Computed values

1. CaRhGeSi2 (I4mm), (100) surface, 8.3 Å film: BLYP (remark: doubtful: it includes the strain energy of another functional's geometry) surface energy 0.55 J/m2
2. Sn3SiO8 (Immm): PBEsol bulk modulus 205 GPa
3. Se$_2$Te$_2$TiZr, point defect Ti$_{Te}^{0}$ in a sheet, 36-atom host supercell, chemical potentials taken from the elemental phases: LDA (remark: doubtful: it includes the strain energy of another functional's geometry) formation energy 2.03 eV
4. CMo$_2$Ta(11$\bar{2}$0) slab (P6$_3$/mmc), 4.5 Å thick: HSE03 work function 3.91 eV
5. Ag$_2$AsMn$_2$S$_6$(110) slab (C2/m), 15.2 Å thick: HSE06 (remark: not the ground state) calculated band gap 0.00 eV
6. Pt$_2$Se$_3$Te (P3m1), point defect Pt$_{Te}^{0}$ (site 2 of 2), calculated in a cell of 36 atoms: BEEF-vdW (remark: doubtful: the average over energy may be far from the value at the Fermi level itself, and can even change the other way) density of states within about 0.4 eV of the Fermi level 0.273 states/eV per atom
7. Ba$_2$I$_2$MgS$_2$(100) slab (I4/mmm), 9.9 Å thick: PET-MAD-S 1.6 (machine-learned potential) surface energy 0.46 J/m2
8. IrMoO$_6$Ru(11$\bar{2}$0) slab (P3m1), 6.9 Å thick: PBEsol (remark: doubtful) calculated band gap 0.00 eV